First-principles data

## TiF$_2$Br$_2$ (space group #65), biaxially strained by +2% in the (010) plane
LDA results
mean atomic volume: 23.6 Å³ per atom

## TiGe$_2$O$_6$ (space group #5)
PBEsol results
remark: without LO-TO splitting
maximum zone-center phonon frequency (no LO-TO splitting): 944 cm-1